DFT results

[DFT (r2SCAN)] GaN, As(N), +1 charge state with 1 unpaired e⁻ (remark: rough, as its electronic state depends on the k-points): off-center displacement of As = 0.06 Å
[DFT (r2SCAN)] AlN, As(N), +2 charge state with 2 unpaired e⁻ (remark: rough, as its electronic state depends on the k-points): off-center displacement of As = 0.20 Å
[DFT (r2SCAN)] AlSb, As(Sb), electrically neutral: off-center displacement of As = 0.00 Å
[DFT (r2SCAN)] sapphire (Al2O3), As(Al), charge state +2: off-center displacement of As = 0.06 Å
[DFT (r2SCAN)] zinc-blende BP [F-43m], As on P's site, neutral: off-center displacement of As = 0.00 Å
[DFT (r2SCAN)] c-In2O3, As(In), +2 charge state, on the S6 indium site: off-center displacement of As = 0.00 Å
[DFT (r2SCAN)] beta-Si3N4 [P63/m], As on N's site, 6h N site, charge +2, As relaxed off the site, like an interstitial beside a vacancy: off-center displacement of As = 1.23 Å